Computed values

wurtzite Al<sub>0.67</sub>Sc<sub>0.33</sub>N(0001) capacitor with short-circuited Ni(111) electrodes, monodomain ferroelectric 8 cation layers thick, fcc Ni strained to be commensurate with it, less abundant cation ordered into zigzag chains, sharp interfaces
functional: PBEsol on r2SCAN+rVV10 geometries
remark: not checked against measurements
through-thickness electric field in the film (positive along P, negative against it): 0.6 MV/cm

ferroelectric o-phase (Pca21) Hf<sub>0.5</sub>Zr<sub>0.5</sub>O<sub>2</sub> (001) layer between two grounded Mo (110) contacts, 8 cation planes thick, ordered alloy, bcc Mo strained to fit the film, abrupt single-domain model, polarization counted from cubic fluorite, with Mg in place of all the outermost cations and 1 O removed for each outermost cation at its top interface, polarized away from the top interface
functional: LDA on r2SCAN+rVV10 geometries
remark: not checked against measurements; the film became distorted at an interface
through-thickness electric field in the film (positive along P, negative against it): -6.0 MV/cm

WN(0001)/w-ZnO(0001)/WN(0001) junction in short circuit with W termination of both electrodes, 8 cation planes thick, NiAs-type WN strained to fit the film, single domain
functional: PBEsol on r2SCAN+rVV10 geometries
remark: not checked against measurements; an interface reacted; carriers spilled into the film in r2SCAN+rVV10, so barriers and fields reflect a pinned band edge, not the interface
through-thickness electric field in the film (positive along P, negative against it): -7.0 MV/cm

ferroelectric t-PbTiO<sub>3</sub>(001) (P4mm) between (001)-oriented copper plates with no voltage across them, TiO<sub>2</sub>-terminated film of 17 cation planes between fcc Cu electrodes strained to fit it, abrupt single-domain
functional: LDA on r2SCAN+rVV10 geometries
remark: not checked against measurements; the electrode is strained by up to 8.7%; carriers spilled into the film in r2SCAN+rVV10, so barriers and fields reflect a pinned band edge, not the interface
through-thickness electric field in the film (positive along P, negative against it): -2.7 MV/cm

short-circuited Pt/o-Hf<sub>0.5</sub>Zr<sub>0.5</sub>O<sub>2</sub>/Pt heterostructure (polar Pca2_1 phase, all layers (111)-oriented), 6 cation planes thick, ordered alloy, fcc Pt strained to fit the film, abrupt single-domain model, polarization counted from cubic fluorite, with 1 O removed for each outermost cation at its top interface, polarized away from the top interface
functional: r2SCAN+rVV10
remark: not checked against measurements
through-thickness electric field in the film (positive along P, negative against it): 5.1 MV/cm

shorted capacitor of polar (Pca21) Hf0.5Zr0.5O2 (001) on Ti-ended TiN(111) and under W(110), 8 cation planes thick, ordered alloy, rock-salt TiN and bcc W strained to fit the film, abrupt single-domain model, polarization counted from cubic fluorite, polarized away from the top interface
functional: r2SCAN+rVV10
remark: not checked against measurements; the film became distorted at an interface
through-thickness electric field in the film (positive along P, negative against it): -5.8 MV/cm

polar Pca2_1 Hf<sub>0.5</sub>Zr<sub>0.5</sub>O<sub>2</sub>(001) slab between the Ti faces of two TiN(111) electrodes shorted together, 8 cation planes thick, ordered alloy, rock-salt TiN strained to fit the film, abrupt single-domain model, polarization counted from cubic fluorite, with V in place of all the outermost cations and 1/2 O added for each outermost cation at its top interface, polarized toward the top interface
functional: PBEsol on r2SCAN+rVV10 geometries
remark: not checked against measurements; sensitive to spin
through-thickness electric field in the film (positive along P, negative against it): 4.4 MV/cm

(0001)-oriented wurtzite AlN between short-circuited titanium-terminated TiN(111) electrodes, 8 cation planes thick, rock-salt TiN strained to fit the film, abrupt single-domain model, with 1 N added for each outermost cation at its top interface, polarized away from the top interface
functional: RPBE on r2SCAN+rVV10 geometries
remark: not checked against measurements; an electrode reconstructed
through-thickness electric field in the film (positive along P, negative against it): -6.4 MV/cm

a shorted capacitor of polar (Pca21) HfO2 (111) between Ru(0001) electrodes, 6 cation planes thick, hcp Ru strained to fit the film, abrupt single-domain model, polarization counted from cubic fluorite, with 1/2 O removed and 1/2 N added for each outermost cation at its top interface, polarized toward the top interface
functional: LDA on r2SCAN+rVV10 geometries
remark: not checked against measurements
through-thickness electric field in the film (positive along P, negative against it): -0.7 MV/cm

a shorted capacitor of polar (Pca21) Hf0.5Zr0.5O2 (001) between W(110) electrodes, 8 cation planes thick, ordered alloy, bcc W strained to fit the film, abrupt single-domain model, polarization counted from cubic fluorite, with Zr in place of all the outermost cations at its top interface, polarized toward the top interface
functional: TASK on r2SCAN+rVV10 geometries
remark: not checked against measurements
through-thickness electric field in the film (positive along P, negative against it): 3.3 MV/cm

polar Pca2_1 ZrO<sub>2</sub>(001) slab between the Ti faces of two TiN(111) electrodes shorted together, 8 cation planes thick, rock-salt TiN strained to fit the film, abrupt single-domain model, polarization counted from cubic fluorite, with 1/2 N added for each outermost cation at its top interface, polarized away from the top interface
functional: LDA on r2SCAN+rVV10 geometries
remark: not checked against measurements; a band edge is near the Fermi level in r2SCAN+rVV10, so carriers may spill into the film
through-thickness electric field in the film (positive along P, negative against it): -3.1 MV/cm

ferroelectric o-phase (Pca21) HfO<sub>2</sub> (001) layer between two grounded Mo (110) contacts, 8 cation planes thick, bcc Mo strained to fit the film, abrupt single-domain model, polarization counted from cubic fluorite, with 1/2 O removed for each outermost cation at its top interface, polarized toward the top interface
functional: PBEsol on r2SCAN+rVV10 geometries
remark: not checked against measurements
through-thickness electric field in the film (positive along P, negative against it): -3.8 MV/cm